A Ta_Hf center in HfZrO4 (space group P-4m2, no. 115) (substituted fraction x = 1/4) was studied in MACE-MPA-0 (machine-learned potential), where its substitution energy equals 2.13 eV.

A N_C center in 2H-SiC ((0001)-oriented, in-plane biaxial strain of +1.5%, 1 of 18 sites doped) was studied in revTPSS (remark: doubtful: it includes the strain energy of another functional's geometry), where its substitution energy equals 0.51 eV.

Within PBE, a Mn_Li center in LiMg3Ag4 (space group Im-3m, no. 229) (substituted fraction x = 1/4) (remark: doubtful) is found to have a substitution energy of 1.11 eV.

A Ga_Si center (site 5 of 5) in SnGeSi14 (space group P-42m, no. 111) (substituted fraction x = 1/28) was studied in PET-OMat-S (machine-learned potential), where its substitution energy equals 0.32 eV.

S substituting for Se in Cd3ZnSe4 (space group P-43m) (1 in 16) was studied in PBE+D3(BJ) (remark: doubtful: it includes the strain energy of another functional's geometry), where its substitution energy equals -0.26 eV.

A Sn_Ga center in Ga2Te5 (space group I4/m, no. 87) (substituted fraction x = 1/8) was studied in r2SCAN, where its substitution energy equals 1.12 eV.

A Zr_Hf center in MoSi2-type Hf2Cu (space group I4/mmm, no. 139) (substituted fraction x = 1/18) was studied in PET-OMat-S (machine-learned potential), where its substitution energy equals 0.04 eV.

Within revPBE+D3(BJ), Pb substituting for Ga (site 2 of 2) in InGaAlAs3 (space group Cm) (1 in 6) (remark: doubtful: it includes the strain energy of another functional's geometry) is found to have a substitution energy of 1.76 eV.

A Zn dopant on a B site in calcite-type gallium borate (1/8 substitution) was studied in PBEsol, where its substitution energy equals 6.20 eV.

Within r2SCAN, a Ge_Sb center (site 1 of 5) in Ga2Al3Sb5 (space group Cm, no. 8) (substituted fraction x = 1/15) (remark: doubtful) is found to have a substitution energy of 0.79 eV.

A Mg_Sb center in pyrargyrite Ag3SbS3 (substituted fraction x = 1/4) was studied in PBE, where its substitution energy equals -0.95 eV.

Within r2SCAN, an Al_Ge center in Sc2Ge2Te5 (space group P-3m1, no. 164) (substituted fraction x = 1/8) (remark: doubtful: it includes the strain energy of another functional's geometry) is found to have a substitution energy of -0.31 eV.

A Cl_Br center in KBr (space group Pm-3m, no. 221) (substituted fraction x = 1/16) was studied in r2SCAN, where its substitution energy equals -0.24 eV.

Within PET-OMat-S (machine-learned potential), an Al_Si center (site 2 of 2) in Si3GeO8 (space group Cmmm, no. 65) (substituted fraction x = 1/6) is found to have a substitution energy of 0.94 eV.

Within LDA, Fe substituting for Rh in Zr2Rh (space group I4/mcm) (1 in 8) (remark: doubtful: it includes the strain energy of another functional's geometry) is found to have a substitution energy of 1.18 eV.

Within PET-MAD-S 1.6 (machine-learned potential), a Na_Li center in LiCuO (space group I4/mmm, no. 139) (substituted fraction x = 1/12) is found to have a substitution energy of 0.94 eV.

An Au_Pd center in PdSe2 (space group Pa-3, no. 205) (substituted fraction x = 1/8) was studied in PET-OMat-S (machine-learned potential), where its substitution energy equals 0.88 eV.

A Cl_Te center (site 1 of 3) in Pt4Se5Te3 (space group P3m1, no. 156) (substituted fraction x = 1/9) was studied in optB88-vdW (remark: doubtful: it includes the strain energy of another functional's geometry), where its substitution energy equals -0.24 eV.

A Sb_W center (site 2 of 4) in W4SeTe7 (space group P3m1, no. 156) (substituted fraction x = 1/12) was studied in r2SCAN+rVV10 (remark: doubtful: it includes the strain energy of another functional's geometry), where its substitution energy equals 3.23 eV.

Within LDA, an Al_Si center in γ-Fe2SiO4 (substituted fraction x = 1/4) is found to have a substitution energy of -0.31 eV.

A Cl_Se center in antifluorite Li2Se (substituted fraction x = 1/16) was studied in MS2 (remark: doubtful: it includes the strain energy of another functional's geometry), where its substitution energy equals 1.54 eV.

O substituting for C in Nb4C2PS (space group P-6m2) (under +2.4% of biaxial strain in the (0001) plane, 1 in 8) was studied in r2SCAN, where its substitution energy equals -1.04 eV.

Within SevenNet-l3i5 (machine-learned potential), N substituting for O in RuO2 (space group P42/mnm) (1 in 16) is found to have a substitution energy of 2.77 eV.

A Mo_Fe center (site 3 of 3) in Fe7Ru (space group P-6m2, no. 187) (substituted fraction x = 1/21) was studied in LDA (remark: doubtful: it includes the strain energy of another functional's geometry), where its substitution energy equals 0.14 eV.